Computed values

We ran r2SCAN on ScPd2Au (space group Pmmn) and found that its field gradient Vzz (Au) is 14.5 ×10²¹ V/m², its field gradient's asymmetry (Au) is 0.14, its quadrupole coupling size (Au) is 192 MHz and its highest NQR line (Au) is 96.3 MHz.
When CaPtAg (space group Cmcm) is calculated with r2SCAN, the field gradient Vzz (Pt) is -18.1 ×10²¹ V/m² and the field gradient's asymmetry (Pt) is 0.93.
We ran r2SCAN on VNi3Pt (space group Cm) and found that its field gradient Vzz (Pt) is -8.23 ×10²¹ V/m² and its field gradient's asymmetry (Pt) is 0.26.
When FePt2Cu (space group R-3m) is calculated with r2SCAN, the field gradient Vzz (Fe) is -0.95 ×10²¹ V/m², the field gradient Vzz (Pt) is 8.28 ×10²¹ V/m² and the field gradient's asymmetry (Pt) is 0.00.